DFT results

GGA-PBEsol run on Cd3Hg2S3Se2 (No. 5), (100)-oriented surface, t_film = 18.8 Å finished: theoretical electronic band gap = 0.58 eV
r²SCAN run on CoPTe (P21/c), (010) surface, 5.8 Å film finished: ionization potential = 5.00 eV
optPBE-vdW run on V2Ru3Fe3 (No. 160), W atom occupying a vanadium lattice site (14-fold site), substituted fraction x = 1/8 finished: density of states within about 0.4 eV of the Fermi energy = 0.885 states/eV per atom, near-EF spin polarization = -15.76 %, M_tot per cell = 35.2 Bohr magnetons, largest atomic spin magnetic moment = 2.834 Bohr magnetons
HSE run on BeCd3Te4 (No. 121), (100)-oriented surface, t_film = 6.3 Å finished: electron affinity (EA) = 4.41 eV
rVV10 run on ZrSn3Se8 (P2/m), As substituting for Se (site 1 of 3), 1 in 16 finished: ΔE_sub = 1.05 eV
LDA run on Ru4Rh3 (No. 176), (0001)-oriented surface, t_film = 8.5 Å finished: density of states within about 0.2 eV of the Fermi energy = 1.372 states/eV per atom
HSE06@PBE run on CuPt-ordered InP0.5As0.5, (11-20)-oriented surface, t_film = 6.3 Å finished: ionization potential = 5.40 eV
r²SCAN+SOC run on LaY4Ag (No. 123), (110)-oriented surface, t_film = 10.1 Å finished: surface formation energy = 0.89 J/m2